Compound & System & Functional & Remark & Result \\
\hline
gaseous CI3 & - & PBE0-D3(BJ) & - & R(C-I), central atom-ligand 2.058 Å; central C atomic charge from intrinsic atomic orbitals -0.61 e; q_Bader(C), central atom -0.67 e \\
the transition state of the gas-phase oxidative addition MoCp(CO)(NO) + CH3CH2I → Mo(C2H5)CpI(CO)(NO) & singlet path & ωB97X-D3(BJ) & - & breaking carbon–iodine bond distance 2.49 Å; C-I Mayer bond order (breaking bond) 0.61; forming Mo–C bond length 2.79 Å; Mayer bond order of the incipient Mo···C bond 0.29; forming Mo–I bond length 2.79 Å; Mayer bond order of the incipient Mo···I bond 0.65 \\
gas-phase CH3CH2I activation by Co(CO)2(NO) through oxidative addition to yield Co(C2H5)I(CO)2(NO) & - & ωB97X-D3(BJ) & spin-contaminated; the path may end in a higher isomer of the product & C···I separation in the product after cleavage of this bond 4.57 Å; C–I Mayer bond order in the product (broken bond) 0.05; distance between the newly bonded Co and C atoms in the product 2.01 Å; Mayer bond index for the Co-C bond formed in the product 0.92; distance between the newly bonded Co and I atoms in the product 2.56 Å; Mayer bond index for the Co-I bond formed in the product 0.86 \\
the gas-phase abstraction CuI + CH3 → Cu + CH3I & - & ωB97X-D3(BJ) & - & C–I internuclear separation for the new bond in the second-listed product 2.12 Å; Mayer bond order between the newly bonded C and I atoms in the second product 1.05; C Hirshfeld charge (product 2) -0.12 e \\
the gas-phase oxidative addition Ru(C6H6) + CH3CH2I → Ru(C2H5)(C6H6)I & - & ωB97X-D3(BJ) & - & length of the reacting C–I bond in the second reactant 2.13 Å; second-reactant Mayer bond order for the C–I bond that undergoes reaction 1.03; Hirshfeld charge of the reacting C atom in the second reactant -0.08 e \\